First-principles data

HSE06 with spin-orbit coupling gives RuPoSe (Pca21) a bandgap calculated using HSE06 with SOC of 0.46 eV, a HSE06 spin splitting at the valence band maximum of 280 meV, a CBM spin splitting (HSE06) of 11 meV, a linear spin-splitting coefficient at the conduction band minimum (HSE06) of 0.38 eV Å, a Rashba character of the spin texture around the conduction band minimum in HSE06 of 0.00 % and a fraction of the CBM spin texture along a single axis (HSE06) of 53 %.

HSE06 with spin-orbit coupling predicts that AlHgSbTe (Pmm2, No. 25) has a bandgap calculated using HSE06 with SOC of 0.29 eV, a HSE06 spin splitting at the valence band maximum of 58 meV, a linear spin-splitting coefficient at the valence band maximum (HSE06) of 2.80 eV Å, a relative weight of the Rashba component in the HSE06 valence-band-edge spin texture of 74 %, a fraction of the valence-band-edge spin texture along a single axis (HSE06) of 94 % and a HSE06 overall share of valence-band-edge spins along a single axis of 91 %.